Simulation summary

r2SCAN+rVV10 gives the removal of one surface atom as Ir(g) on initially clean Ir(111) after adsorption of 1.3 I atoms per nm² (0.76 nm² supercell) (remark: not checked against measurements; an upper bound) a removal energy at the easiest site found, with any ligands taken from the surface of 9.13 eV.

LDA gives Lu-doped wurtzite GaN with Lu on 41.7% of cation sites (zero stress, one Ga28Lu20N48 special quasirandom structure (SQS)) (remark: not checked against measurements) an a-axis lattice constant of 3.372 Å and a lattice constant c of 5.234 Å.

r2SCAN gives an O atom (bonded to 1 In, 1 Ga and 1 Zn; 3.20 Å from the defect) at interstitial H (charge -1; as H on metal; nearest metals In at 1.7 Å, Zn at 2.5 Å, Ga at 2.7 Å, Ga at 2.7 Å and Ga at 3.6 Å) in amorphous InGaZnO4 (cooled at 3 K/ps) (remark: such values missed their lab check; a learned potential made the glass; usually not the lowest form at this charge; includes a lasting rearrangement of the glass) a ¹⁷O quadrupole coupling C_Q (eQV_zz/h) of 3.21 MHz and a quadrupole asymmetry parameter η of 0.72.

r2SCAN-D4/SMD//B3LYP-D4 predicts that the aqueous cleavage of the Si-H bond of Si(OSiH3)(SiH3)(OH)-H (a cluster model of silicon with oxygen) by OH⁻ (associative pathway, 3 additional explicit waters, etchant concentration 1 mol/L) (remark: this method missed its lab check; the change with temperature is unreliable) has a per-bond log10 TST rate (rate in s⁻¹) for 1 M etchant at T = 80 °C of 6.9.

r2SCAN+rVV10 with HSE06 band edges predicts that interstitial Cl in ZnTe [F-43m] (remark: a lower state may be missing) has a highest stable charge state of 1 e and a lowest value of q among the stable charge states of -1 e.

binary-encounter-Bethe (BEB) theory on Hartree-Fock orbitals with an ωB97M-V threshold gives gaseous In(OMe) (name: methoxoindium) (remark: not checked against measurements) a Maxwellian-averaged ionization rate coefficient at an electron temperature of 2 eV of 4e-16 m³/s, a Maxwellian-averaged ionization rate coefficient at an electron temperature of 3 eV of 2.6e-15 m³/s, a Maxwellian-averaged ionization rate coefficient at an electron temperature of 5 eV of 1.4e-14 m³/s and a Maxwellian-averaged ionization rate coefficient at an electron temperature of 10 eV of 6.4e-14 m³/s.

r2SCAN gives an O atom (bonded to 1 In and 2 Ga; 2.95 Å from the defect) at an O vacancy (charge 0; the missing O was bonded to 2 In, 1 Ga and 1 Zn; nearest metals Ga at 1.8 Å, In at 2.1 Å, In at 2.1 Å, Zn at 2.5 Å and Ga at 3.5 Å) in a-InGaZnO (In:Ga:Zn = 5:1:3) (remark: such values missed their lab check; a learned potential made the glass) a ¹⁷O quadrupole coupling C_Q (eQV_zz/h) of 5.55 MHz and a quadrupole asymmetry parameter η of 0.53.

r2SCAN gives N on O's site with added H near the interface of amorphous HfO2 on amorphous InGaZn4O7 (2.7 Å into the amorphous InGaZn4O7 from interface 1) (remark: one site in one model; includes a wider rearrangement of the stack; the passivant doesn't stay bonded at the defect; not checked against measurements) an E_b(H) referenced to H interstitial 5.8 Å inside a-InGaZn4O7, bound > 0, E_F = E_V of a-InGaZn4O7 of 0.58 eV.

ωB97M-V//ωB97X-D3(BJ) gives bond cleavage in isolated SbBr2(NH2)⁻ giving SbBr2 + NH2⁻ (remark: not checked against measurements) a 0 K dissociation energy of 3.93 eV.

ωB97M-V/C-PCM//B3LYP-D4 gives the aqueous cleavage of the P-O bond of PO(OH)2-OPO(OH)2 (a cluster model of phosphosilicate glass) by HF with H3O⁺ (with 3 extra water molecules treated explicitly, 1 mol L⁻¹ preassembled etchant, via an associative pathway) (remark: this method missed its lab check) a Gibbs free energy of the reactant complex relative to the separated reactants at 25 °C of -7.8 kJ/mol, a ΔG‡(TS1) relative to separated reactants (P–F formation + 3 H transfers, 25 °C) of 75.8 kJ/mol, a relative free energy ΔG of the adduct IM1 at 25 °C (separated reactants taken as zero) of 62.9 kJ/mol, a ΔG of the second intermediate vs. separated reactants (adduct, 25 °C) of 23.2 kJ/mol, a ΔG(TS3, P–O cleavage + H transfer) vs. separated reactants at 25 °C of 29.3 kJ/mol and a Gibbs free energy of the product complex relative to the separated reactants at 25 °C of -19.8 kJ/mol.

DD-r2SCAN gives Mn on Hf's site in monoclinic HfO2 [P21/c] (net spin 5 μB at charge +2 and 4 μB at charge +1) (remark: the spin is unsure; the host also self-traps holes; from an extrapolated curve; such barriers missed their lab check, and real ones can be far lower) a hole capture barrier E_b (classical, CCD, initial charge state q = +1) of 0.03 eV and a Marcus barrier for hole capture in charge state +1 of 0.03 eV.

harmonic transition-state theory on optB88-vdW//rev-vdW-DF2 gives the decomposition of surface-bound CF2O to surface-bound CFO and fluorine adatom on Rh(211) (remark: the same calculation in rev-vdW-DF2 missed its lab check on barriers) a log10 of the rate constant of the forward reaction in s⁻¹ at 200 °C of 11.0, a log10 of the rate constant of the forward reaction in s⁻¹ at 300 °C of 11.4, a log10 of the rate constant of the forward reaction in s⁻¹ at 400 °C of 11.7, a 300 °C reverse rate constant per site at unit coverages, log10(k/s⁻¹) of 1.2 and a log10 of the probability of reaction per surface impingement from the gas at 300 °C of 0.0.

r2SCAN gives B at the coincidence interface of Mo(110) with N-terminated wurtzite AlN(000-1) (substituting for Mo 0.3 Å from the interface plane, one solute atom per 0.84 nm², matched at 6:5 surface cells, rotated by 19.5°, AlN strained by 1.4% and -0.6%) (remark: not checked against measurements; an idealized interface, with no sites tried inside the AlN; the solute relaxes over 1 Å off that site) a solute binding energy relative to an interstitial site in bulk Mo, negative if bound of -0.83 eV.

ωB97M-V//ωB97X-D3(BJ) predicts that the gas-phase dissociative electron attachment e⁻ + ZnMe(CH2Ph) → ZnMe⁻ + CH2Ph (remark: not checked against measurements) has a thermochemical threshold at 0 K of 1.82 eV.

r2SCAN+rVV10 gives HfCl4 adsorbed on fluorinated rutile GeO2(110), with 5.6 terminal F and 5.6 bridging F per nm² (coverage 0.93 per nm², intact) a shortest Hf_ads–F_surf bond distance of 2.48 Å and a largest adsorption-induced change in Hf-Cl bond length of 0.043 Å.

r2SCAN+rVV10 predicts that 4-layer MoSe2 with AbA BaB AbA BaB stacking (stacking listed bottom to top, anions in uppercase) (remark: not checked against measurements) has a theoretical bandgap energy of 1.11 eV.

PW6B95-D3(BJ)//ωB97X-D3(BJ) predicts that the gas-phase reaction MoOF4 + Si(OH)2(OSiH3)2 → Mo(OSi(OH)(OSiH3)2)(OH)F4 (second reactant: a molecular model of a geminal silanol; surface modeled: silica) (remark: not checked against measurements) has a ΔH_rxn at 298 K of 6.7 kJ/mol.

rev-vdW-DF2 predicts that SiH2I surface species on a TaSi2(10-12) slab with silicon termination has a net adsorbate charge (Bader partitioning of the electron density) of -0.32 e, a Δφ on adsorption at 1.53 nm² per adsorbate of -0.04 eV and a wavenumber of the stiffest harmonic adsorbate mode of 2158 cm^-1.

optB88-vdW//rev-vdW-DF2 gives the reaction Mo(cyclo[C(CHCH3)CHCHCHCHCH])(PhEt)* → Mo(PhEt)* + cyclo[C(CHCH3)CHCHCHCHCH]* on Mo(111) (PhEt: ethylbenzene) (remark: this method puts whole depositions too far uphill) a ΔE_rxn (species adsorbed separately) of -0.43 eV.

collision-limit rate theory on ωB97M-V//ωB97X-D3(BJ) predicts that the gas-phase protolysis CoCl2 + N2H4 → Co(NH2NH)Cl + HCl (remark: this method missed its lab check on rates; no saddle was found, and the real rate may be far lower; the pair may be trapped as a complex) has an upper-bound log₁₀[k_∞(100 °C)/(cm³ molec⁻¹ s⁻¹)] of -18.3, an upper-bound log₁₀[k_∞(200 °C)/(cm³ molec⁻¹ s⁻¹)] of -16.3, an upper-bound log₁₀[k_∞(300 °C)/(cm³ molec⁻¹ s⁻¹)] of -14.9 and an upper-bound log₁₀[k_∞(400 °C)/(cm³ molec⁻¹ s⁻¹)] of -13.9.

r2SCAN predicts that a Ga atom (bonded to 4 O; 3.22 Å from the defect) at interstitial H (charge -1; as H on metal; nearest metals In at 1.7 Å, Ga at 2.3 Å, In at 3.0 Å, Ga at 3.2 Å and Ga at 3.2 Å) in amorphous In-Ga oxide (In:Ga = 3:1) (remark: such values missed their lab check; a learned potential made the glass; the structure isn't a minimum in HSE06; usually not the lowest form at this charge; includes a lasting rearrangement of the glass) has a ⁷¹Ga quadrupolar coupling constant C_Q of 26.9 MHz and a quadrupole asymmetry parameter η of 0.88.

r2SCAN + spin-orbit coupling predicts that Pt2Al [Pnma] (r2SCAN structure, axes b < a < c) has an areal ballistic conductance for transport normal to the (001) plane of 0.513 ×10¹⁵ S/m², an areal ballistic conductance for transport normal to the (100) plane of 0.318 ×10¹⁵ S/m², an areal ballistic conductance for transport normal to the (010) plane of 0.450 ×10¹⁵ S/m², an areal ballistic conductance for transport normal to the (110) plane of 0.416 ×10¹⁵ S/m², an areal ballistic conductance for transport normal to the (101) plane of 0.397 ×10¹⁵ S/m² and an areal ballistic conductance for transport normal to the (011) plane of 0.491 ×10¹⁵ S/m².

HSE06 gives missing O atom near the interface of amorphous Al2O3 with amorphous In3GaZn2O8 (2.6 Å into the amorphous In3GaZn2O8 from interface 1, total charge +2, reaction: among the atoms of H in the O vacancy + H on a nearby anion, a step that breaks In-H, Zn-H and O-H and forms In-H and O-H) (remark: one path at one site in one model; not checked against measurements) a reaction energy, ΔE of 0.10 eV.

ωB97M-V/SMD//B3LYP-D4 gives the splitting of the Ge-Ge bond by aqueous F⁻ in the GeH(GeH3)(OH)-GeH3 cluster representing germanium (reactants plus 3 explicit H2O, etchant conc. 1 M, direct non-adduct route) (remark: this method missed its lab check) an electronic energy of the reactant complex relative to the isolated reactants of -42.9 kJ/mol, an electronic energy of the first transition state relative to the separated reactants (Ge-F forms and Ge-Ge breaks) of 47.6 kJ/mol, an electronic energy ΔE of the intermediate (scissile bond broken, incoming group attached to the center) with respect to the free reactants of 42.7 kJ/mol, an electronic energy of TS2 (H transfer) relative to the separated reactants of 84.5 kJ/mol and an E_elec(PC) rel. to isolated reactants of -16.5 kJ/mol.

PBE0-D3(BJ)//ωB97X-D3(BJ) predicts that the gas-phase dissociation Co(MeCp)(CO) → Co(CO) + MeCp (remark: not checked against measurements) has a ΔE_diss(0 K) of 3.76 eV.

transition-state theory on r2SCAN+rVV10 gives the reaction O-[C4H12NSi]* + HfCl4 → O-HfCl3* + [C4H12NSi]Cl at a full inhibitor layer of bis(dimethylamino)dimethylsilane (bound by SiMe2(NMe2)2 + H* → SiC4H12N* + C2H7N; 2.0 per nm²), less one molecule per cell, on β-Si3N4(0001) surface terminated with 6.0 OH nm⁻² and 6.0 NH nm⁻² (1.50 nm² supercell, gas pressure 10 Pa) (remark: not checked against measurements; the slab has a lower form; with estimated vibrations) a log10(r_net / s⁻¹) per site at 150 °C, competing reactions neglected of -30.8, a log10(r_net / s⁻¹) per site at 250 °C, competing reactions neglected of -22.4 and a log10(r_net / s⁻¹) per site at 350 °C, competing reactions neglected of -17.5.

r2SCAN predicts that Mg-doped wurtzite ZnO with Mg on 16.7% of cation sites ((0001) thin film under 0% biaxial strain, one quasirandom Zn40Mg8O48 supercell, monodomain state) (remark: not checked against measurements) has a piezoelectric tensor component e33 of 1.31 C m⁻², a piezoelectric tensor component e31 of -0.63 C m⁻², a piezoelectric tensor component e15 of -0.48 C m⁻² and an e31,eff of a substrate-clamped thin film of -1.32 C m⁻².

r2SCAN + a Boltzmann size-effect model predicts that rock-salt TaC [Fm-3m, #225] (J ⟂ [110] within the (001) surface plane, single crystal, Fuchs-Sondheimer-type diffuse surfaces with p = 0) (remark: not checked against measurements; its bulk resistivity comes from a calculation that missed its lab check; the phonons aren't converged) has a resistivity at 295 K for a film thickness of 5 nm of 25.3 uOhm cm, a resistivity at 295 K for a film thickness of 10 nm of 23.1 uOhm cm and a resistivity at 295 K for a film thickness of 20 nm of 22.0 uOhm cm.

HSE06 ΔSCF on r2SCAN+rVV10 geometries gives a C atom (in C2H5S; bonded to 3 H and C) of the adsorbed product of the step OH* + EtSH → SEt* + H2O on α-cristobalite SiO2(101) slab with single (Q3) silanols at a coverage of 4.9 nm⁻² (at a coverage of 0.61/nm²) (remark: not checked against measurements; the product may have lower forms) a C 1s core-level shift vs. C bonded to 3 H and C in gaseous EtSH of -0.48 eV.

ωB97M-V/C-PCM//B3LYP-D4 gives the aqueous cleavage of the Ge-O bond of GeCl3-OGeH3 (a cluster model of GeO2) by H3PO4 (3 further explicit waters, etchant at 1 mol/L, associative path) (remark: this method missed its lab check; the change with temperature is unreliable) a per-bond log10 TST rate (rate in s⁻¹) for 1 M etchant at T = 80 °C of 2.7 and a per-bond log10 TST rate (rate in s⁻¹) for 1 M etchant at T = 160 °C of 2.5.

detailed balance with unit sticking on rev-vdW-DF2 predicts that iPr-dad adsorbed on Ni(111) (iPr-dad: 1,4-diisopropyl-1,4-diazabutadiene) (remark: this method missed its lab check on binding energies) has a log10 k_des (s⁻¹) at 200 °C of -8.1, a log10 k_des (s⁻¹) at 300 °C of -3.2 and a log10 k_des (s⁻¹) at 400 °C of 0.2.

r2SCAN-D4//ωB97X-D3(BJ) gives the gas-phase dissociation GePhCl3 → GePhCl2 + Cl (remark: not checked against measurements) a ΔE_diss(0 K) of 3.88 eV.